Compound & System & Theory & Remark & Intramolecular Co–Cl bond length of the adsorbed species [Å] \\
\hline
Co(tmeda)(CH3)Cl adsorbed on Al/Co-terminated CoAl(110) & tmeda: tetramethylethylenediamine & rev-vdW-DF2 & some starts fell apart, so it may be short-lived & 2.38 \\